DFT results

gaseous Si(CH2CH3)2(CH3)2
functional: ωB97X-D3(BJ)
permanent electric dipole moment (μ): 0.06 D